Computed values

Compound, Symmetry, System, Functional, Remark, Result
rearranged form of amorphous Si3N4 with NH2 and NH, -, "recoil ejection of NH2 from the surface, kick along the outward normal to the group NH2 as a whole, which has 1 N-Si bond to the surface and whose N lies 0.75 Å below the highest atom, 1.16 nm² cell at 0 K", r2SCAN+rVV10 on r2SCAN geometries, not checked against measurements; a learned potential made the glass, neutral NH2 removal energy at frozen geometry 5.05 eV
wurtzite AlN, P63mc, "Na on Al's site, charge -2", DFT-r2SCAN, -, "avg. Bader charge (4 N sites, 2.2 Å from defect center) -2.36 e; avg. Bader charge (12 Al sites, 3.1 Å from defect center) 2.41 e; net atomic charge from Bader analysis for one N atom 3.1 Å from the center of the defect -2.42 e"
elementary step C2H6_ad → 2 CH3_ad on Al-terminated RuAl(100), -, -, RPBE//rev-vdW-DF2, -, "forward activation barrier from the adsorbed reactant 2.44 eV; E_a,app (from the gas-phase reactant) 2.52 eV"
amorphous Al2O3 surface with an OH density of 7.2 nm⁻², -, "reaction [C4H10O3Si]H* + MoCl5 → [C4H10O3Si]MoCl4* + HCl at a full inhibitor layer of butyltrihydroxysilane (bound by Si(nBu)(OH)3 + OH* → SiC4H11O3* + H2O; 3.6 per nm²), less one molecule per cell,, 1.11 nm² supercell", r2SCAN+rVV10, one patch of a glass that a learned potential made; the reference layer relaxed to a lower form; the slab has a lower form, Bader charge of the reacting O atom at the transition state -1.34 e; Bader charge of the reacting H atom at the transition state 0.51 e; Bader charge of the reacting Mo atom at the transition state 2.19 e; Bader charge of the reacting Cl atom at the transition state -0.48 e
"HNMe2 adsorbed on chlorinated monoclinic HfO2(-111), with 2.3 terminal Cl and 6.9 bridging Cl per nm²", -, associative (non-dissociative) adsorption at 0.76 nm⁻², HSE06-D3//r2SCAN+rVV10, not checked against measurements, adsorption energy E_ads (negative = exothermic) -0.58 eV
non-polar orthorhombic (Pbcn) HfO2 with Ba on 3.12% of the cation sites and compensating vacancies on 1.56% of the O sites, -, "clamped to the polar phase's (001) plane at -1% biaxial strain, in its own lowest orientation, one quasi-random Hf31BaO63 cell", r2SCAN+rVV10, not checked against measurements, smallest pseudocubic lattice constant 4.969 Å; intermediate pseudocubic lattice parameter 5.200 Å; largest pseudocubic lattice parameter 5.658 Å
"interstitial-O-containing asymmetric Σ27 GB in bcc W, planes (1 -4 1)/(-11 -4 5), misorientation angle 35.4°", -, "MLIP stability rank 12/88 (rank 1 most stable), solute coverage 0.78 atoms/nm²", RPBE, not checked against measurements, "segregation energy, E_seg = E(segregated) − E(most stable site in bulk W) -2.31 eV"
In4AsP3, #215, "substitutional B impurity at the P site (B_P), ordered alloy, chemical potentials referenced to the elemental phases", r2SCAN+rVV10 with HSE06 band edges, not checked against measurements, energy of defect formation with the Fermi level at the gap centre 3.43 eV; ground-state defect charge for E_F − E_V = E_g/2 -1 e